Simulation summary

rhombohedral CuSn2Sb3 (R3m), (01-15)-oriented surface by r²SCAN+rVV10 → surface energy 0.50 J/m2